theta-alumina, interstitial H atom next to a Hf substitutional on Al, charge -2, Cs symmetry, local vibrational mode: the 2nd highest of 3 | r2SCAN | kinetic energy distribution (KED) fraction for the H atom in the defect 0.97
hexagonal gallium nitride, In substitutional on Ga next to a B substitutional on Ga, charge +1, C1 symmetry, local vibrational mode: the 7th highest of 9, in a phonon gap | r2SCAN | kinetic energy distribution (KED) fraction for the B atom in the defect 0.31 | normalized kinetic energy distribution (KED) weight in the mode for a neighboring N atom 1.51 Å away from the defect's B 0.19 | normalized kinetic energy distribution (KED) weight in the mode for a neighboring N atom 1.55 Å away from the defect's B 0.18 | normalized kinetic energy distribution (KED) weight in the mode for a neighboring N atom 1.52 Å away from the defect's B 0.13 | inclination to the c axis of the motion of the boron atom in the defect 4 deg
zinc-blende aluminum arsenide, interstitial H atom next to a C substitutional on As, charge -2, C2v symmetry, local vibrational mode: the highest of 14, an asymmetric Al-H-Al stretch | r2SCAN | kinetic energy distribution (KED) fraction for the H atom in the defect 0.99 | angle between ⟨110⟩ and the displacement of the defect H atom 1 deg
zinc-blende indium phosphide (F-43m), missing P atom next to a Be substitutional on In, charge 0, Cs symmetry, local vibrational mode: the 5th highest of 9, mostly of atoms other than the defect's Be, in a phonon gap | r2SCAN | fraction of the mode's kinetic energy on a P atom 2.17 Å from the defect's Be atom (largest fraction among 3 such atoms) 0.32 | mode KE fraction on one P at 2.17 Å from defect Be (2nd highest of 3 values) 0.10 | fractional contribution of a nearby phosphorus atom to the kinetic energy of the mode (greater of 2 such contributions) 0.08 | modal KE fraction (nearby P, lower value of 2) 0.06 | 3rd highest kinetic energy distribution (KED) fraction among the 3 phosphorus atoms 2.17 Å from the defect's beryllium 0.04
4H-silicon carbide, interstitial O atom next to a B substitutional on Si, 4H polytype, charge -1, Cs symmetry, local vibrational mode: the 2nd highest of 5, mostly of atoms other than the defect's B and O | r2SCAN (remark: may lie within the host's longitudinal optical band) | squared amplitude of the normalized mass-weighted eigenvector on a C atom 1.75 Å from the defect B 0.70 | fractional contribution of a nearby silicon atom to the kinetic energy of the mode (greater of 2 such contributions) 0.06 | modal KE fraction (nearby Si, lower value of 2) 0.06 | kinetic energy distribution (KED) fraction for the B atom in the defect 0.03
ordered Hf$_{0.5}$Zr$_{0.5}$O$_{2}$ (Pc), La substitutional on Zr next to a C substitutional on O, polar orthorhombic phase, Hf and Zr in alternate (001) planes, charge -1, at a 4-fold site of O, C1 symmetry, local vibrational mode: the only one, an asymmetric Hf-C-Zr stretch | r2SCAN | kinetic energy distribution (KED) fraction for the C atom in the defect 0.86